DFT results

crystal & system & functional & remark & E$_{ads}$ − E$_{ads}$(clean surface), positive if weaker [eV] \\
\hline
RuO$_4$ on NH/Ru(10$\bar{1}$5) at a precoverage of 8.9 NH/nm² & 1.35 nm² cell & r2SCAN+rVV10//rev-vdW-DF2 & the same calculation in rev-vdW-DF2 missed its lab check on clean surfaces; the layer rearranges into a higher form than its reference, and a lower one may exist; it may split as it lands & 2.18 \\